DFT results

clean Si(001)-2×1, reaction SiH2Br2(g) → SiH2Br* + Br* (dissociative adsorption; the two halves go to the two atoms of one dimer) at whichever two nearby dimer atoms give the lowest path (bare Si and bare Si), 2.36 nm² cell; transition-state theory on HSE06-D3(BJ)//r2SCAN+rVV10 (remark: r2SCAN+rVV10 missed its lab check on barriers); log10 of the rate of crossing the barrier in s⁻¹ (from the gas at 1 Torr, per free site, 600 °C) 4.4; log10 of the rate of crossing the barrier in s⁻¹ (from the gas at 1 Torr, per free site, 800 °C) 3.8; log10 of the rate of crossing the barrier in s⁻¹ (from the gas at 1 Torr, per free site, 1000 °C) 3.4
tetragonal (P42/nmc) Hf0.5Zr0.5O2 doped with La on 6.25% of the cation sites, with compensating vacancies on 1.56% and uncompensated vacancies on 3.12% of the O sites, zero stress, one Hf15Zr15La2O61 special quasirandom structure (SQS); r2SCAN (remark: not checked against measurements; the tetragonal cell is distorted, and is tetragonal only on average); shortest edge of the pseudocubic cell 5.117 Å; middle edge of the pseudocubic cell 5.124 Å; longest edge of the pseudocubic cell 5.214 Å
aqueous cleavage of the Si-O bond of Si(CH3)2(CH2OC(O)(C(CH3)(=CH2)))-OCH3 by acid hydrolysis with H3O⁺, 3 additional explicit water molecules, 1 M etchant, associative mechanism; LC-ωPBE-D3(BJ)/SMD//B3LYP-D4 (remark: this method missed its lab check); Gibbs energy of the reactant complex relative to the separated reactants (25 °C) 21.3 kJ/mol; Gibbs energy of the first transition state relative to the separated reactants (Si-O forms and H transfer, 25 °C) 59.8 kJ/mol; Gibbs energy of the intermediate relative to the separated reactants (adduct, 25 °C) 57.8 kJ/mol; Gibbs energy of the second transition state relative to the separated reactants (Si-O breaks and H transfer, 25 °C) 60.6 kJ/mol; Gibbs energy of the product complex relative to the separated reactants (25 °C) 19.7 kJ/mol
amorphous InGaZnO_x (In/Ga/Zn molar ratio 1/3/2), Ga atom (neighbours O at 1.87, 1.88 and 1.89 Å; H at 1.56 Å; nearest metal Ga at 2.97 Å; 1.56 Å from the defect) at an O vacancy holding one H (charge +1; as H on metal; the missing O was bonded to 1 In, 1 Ga and 2 Zn; nearest metals Ga at 1.7 Å, Zn at 2.1 Å, Zn at 2.3 Å, In at 2.8 Å and Ga at 3.5 Å); r2SCAN ΔSCF (remark: not checked against measurements; a learned potential made the glass; without the cell's charged background, about 0.2 eV higher per unit of positive charge); core-level Ga 2p binding-energy shift (relative to its element's mean in the defect-free film) 0.71 eV
wurtzite ZnO with Be on 33.3% of the cation sites, stress-free, one quasi-random Zn32Be16O48 cell; r2SCAN+rVV10 (remark: not checked against measurements); lattice constant a 3.050 Å; lattice constant c 4.905 Å
C interstitial solute at the 70° (10 -6 -4 1)/(8 -6 -2 -9) asymmetric GB in hcp-Ru, number 39 of 94 candidate sites, most stable first, ranked by a machine-learned force field, solute areal density 0.99 nm⁻²; RPBE (remark: not checked against measurements); segregation energy from its most stable site in bulk Ru (negative if bound) -0.70 eV
bare W(110), reaction HfI4 → HfI3* + I*, 1.13 nm² cell; r2SCAN+rVV10; Hf-I distance at the transition state (a bond that the reaction breaks) 4.06 Å; lower bound on the transition state's imaginary frequency 51 cm-1; zero-point correction to the transition-state energy (relative to the separated reactants) 0.01 eV
non-crystalline InGaZnO4, In atom (neighbours O at 2.12, 2.19, 2.20, 2.21 and 2.26 Å; H at 2.06 Å; nearest metal In at 3.22 Å; 2.06 Å from the defect) at interstitial H (charge -1; as H on metal; nearest metals In at 2.1 Å, In at 2.1 Å, Zn at 2.7 Å, Ga at 2.7 Å and In at 2.7 Å); r2SCAN ΔSCF (remark: not checked against measurements; a learned potential made the glass; usually not the lowest form at this charge; without the cell's charged background, about 0.2 eV higher per unit of positive charge); core-level In 3d binding-energy shift (relative to its element's mean in the defect-free film) 0.13 eV
gas-phase reaction VCp2 → VCp + Cp; PBE0-D3(BJ) (remark: not checked against measurements); bond dissociation enthalpy at 298 K 486.8 kJ/mol; reaction entropy at 298 K and 1 bar 206 J/(mol K)
molybdenum (Im-3m), Sn substituting for Mo at the unstable stacking fault for 1/2[1-11] slip on (110); RPBE on r2SCAN geometries (remark: not checked against measurements); segregation energy (on the site nearest the fault plane, negative if bound) -0.673 eV
model native oxide of W: a-WO3, 4.1 OH nm⁻², bis(acetylacetonato)dicarbonylruthenium adsorbed, in-plane cell area 1.46 nm²; rev-vdW-DF2//r2SCAN+rVV10 (remark: not checked against measurements; one patch of a glass that a learned potential made); molecular adsorption energy (negative if bound) -1.05 eV
α-cristobalite SiO2 (101) with silanol number αOH = 4.9 nm⁻² (single silanols), Mo atom (in C4H13MoN2; bonded to H and 2 N, and to O of the surface) of the adsorbed product of the step O-Mo(NMe2)3* → O-MoH(NMe2)2* + MeN=CH2 (earlier: Mo(NMe2)4 binds at O-H and loses NMe2 as HNMe2), adsorbed at an areal density of 0.61/nm²; r2SCAN+rVV10 (remark: not fully relaxed in its magnetic state; the product may have lower forms); bond length Mo-H 1.72 Å; shortest bond length Mo-N 1.89 Å; longest bond length Mo-N 1.90 Å; bond length Mo-O (to the surface) 1.90 Å; height above the adsorbate-free surface's top heavy atom 1.3 Å